| Formula | Symmetry | Theory | Volume [Å^3/atom] |
|---|---|---|---|
| Al4PAs2Sb | Pmm2 | rSCAN | 23.7 |